Crystal & Symmetry & Functional & Result \\
\hline
BaCaZn2Ga2 & P-3m1 & r2SCAN & distance between the nearest zinc and gallium atoms 2.64 Å; distance between the nearest calcium and zinc atoms 3.05 Å; distance between the nearest barium and gallium atoms 3.59 Å \\
cubic Zr$_{6}$GaSn & #200 & r2SCAN & elastic stiffness constant C$_{11}$ 204 GPa; elastic stiffness constant C$_{12}$ 56.2 GPa; elastic stiffness constant C$_{44}$ 44.5 GPa \\